Experiment gives EuS (Fm-3m) a zone-centre TO phonon of 186.5 cm⁻¹ (cubic, 2 K, IR measurement). GGA-PBEsol predicts that rock-salt EuS (Fm-3m, #225) has a TO phonon frequency at Γ of 221 1/cm. In experiments on CaSe (Fm-3m), the zone-centre TO phonon is 168 cm⁻¹. MS2 gives rock-salt CaSe (Fm-3m, #225) a TO phonon frequency at Γ of 181 1/cm. HSEsol predicts that FeSb2O4 (P42/mbc) (remark: the highest polar mode's) has a TO phonon frequency at Γ of 723 1/cm. In the lab, PbS (Fm-3m) shows a zone-centre TO phonon of 8.2 meV (far-infrared reflection). vdW-DF-cx gives galena (PbS) (Fm-3m, #225) a TO phonon frequency at Γ of 79.4 1/cm. RPBE predicts that monoclinic Ba2CuTeO6 (C2/m, #12) (remark: it relaxed far from the starting structure; the highest polar mode's) has a TO phonon frequency at Γ of 613 1/cm. GGA-PBE predicts that stibnite Sb2S3 (Pnma, #62) (remark: the highest polar mode's) has a TO phonon frequency at Γ of 330 1/cm. vdW-DF2 gives rock-salt InTe a TO phonon frequency at Γ of 53.0 1/cm. HSE gives tetragonal ZnF2 (remark: the highest polar mode's) a TO phonon frequency at Γ of 367 1/cm. Experiment gives HgTe (F-43m) a zone-centre TO phonon of 116 cm⁻¹. RPBE gives HgTe (F-43m) a TO phonon frequency at Γ of 85.9 1/cm. In the lab, SrF2 (Fm-3m) shows a zone-centre TO phonon of 224 cm⁻¹ (fluorite, 100 K). BEEF-vdW gives cubic SrF2 (Fm-3m, #225) a TO phonon frequency at Γ of 187 1/cm. r²SCAN predicts that scheelite-type BaWO4 (I4_1/a, #88) (remark: the highest polar mode's) has a TO phonon frequency at Γ of 821 1/cm. Measurements on SnTe (Fm-3m) find a zone-centre TO phonon of 3.2 meV (rock salt, 4 K). AM05 gives rock-salt SnTe (Fm-3m) a TO phonon frequency at Γ of 21.5 1/cm.